Computed values

tetragonal Cd2 Cu1 Ga1 Te4 [I-42m] by r2SCAN -> electronic permittivity by r2SCAN 9.15
orthorhombic Cu1 S2 Sc1 [Pnma] by r2SCAN -> electronic permittivity by r2SCAN 8.89
triclinic K1 O2 Sn1 [P-1] by r2SCAN -> electronic permittivity by r2SCAN 3.55
Mg2PN3 [Cmc21] by r2SCAN -> electronic permittivity by r2SCAN 3.97
Mg(ClO4)2·2H2O [C2/m] by r2SCAN -> electronic permittivity by r2SCAN 2.25
ZnIn2SnO6 [R3] by r2SCAN -> electronic permittivity by r2SCAN 4.35
monoclinic Ba1 C2 N2 S2 [C2/c] by r2SCAN -> electronic permittivity by r2SCAN 3.27
IrSiTe [Pbca] by r2SCAN -> electronic permittivity by r2SCAN 16.76
orthorhombic F1 N1 Ti1 [Pmmn] by r2SCAN -> electronic permittivity by r2SCAN 7.57
triclinic Ca1 Ge2 O5 [P-1] by r2SCAN -> electronic permittivity by r2SCAN 3.52
orthorhombic Ag1 Cu1 In2 S8 Sn2 [Imm2] by r2SCAN -> electronic permittivity by r2SCAN 8.22
Mg2TeS [I-42d] by r2SCAN -> electronic permittivity by r2SCAN 4.52
orthorhombic Ag1 Cu2 P1 S4 [Pmn2$_1$] by r2SCAN -> electronic permittivity by r2SCAN 7.81
NaAg2SbS4 [P3221] by r2SCAN -> electronic permittivity by r2SCAN 5.90
orthorhombic As2 Ba2 Cd1 [Cmc2$_1$] by r2SCAN -> electronic permittivity by r2SCAN 9.44
normal spinel MgGa$_2$O$_4$ by r2SCAN -> electronic permittivity by r2SCAN 3.43
triclinic Ba16 S32 Sn7 Zr1 [P1] by r2SCAN -> electronic permittivity by r2SCAN 4.94
monoclinic Be2 Te3 Zn1 [Cc] by r2SCAN -> electronic permittivity by r2SCAN 7.22
tetragonal O1 Se1 Th1 [P4/nmm] by r2SCAN -> electronic permittivity by r2SCAN 7.52
AgHgS [C2/m] by r2SCAN -> electronic permittivity by r2SCAN 8.29
normal spinel Li$_2$ZnCl$_4$ by r2SCAN -> electronic permittivity by r2SCAN 2.97
Ag7CuGa8Se8S8 [P1] by r2SCAN -> electronic permittivity by r2SCAN 7.10
AgScSe2 [P-3m1] by r2SCAN -> electronic permittivity by r2SCAN 10.42
tetragonal Ag4 F5 Na1 [I4/m] by r2SCAN -> electronic permittivity by r2SCAN 4.29